[rev-vdW-DF2] the reaction Hf(cyclo[CCHCHCHCH])(NH)Cl* → Hf(cyclo[CCHCHCHCH])Cl* + NH* on Hf/N-terminated HfN(100): Hf-N bond length in the transition state (breaking bond) = 3.09 angstrom, magnitude of the imaginary vibrational wavenumber at the saddle point, slab kept rigid = 82 cm-1, Bader charge on the adsorbate in the transition state (net) = -1.40 e, ΔZPE‡ (forward) = -0.02 eV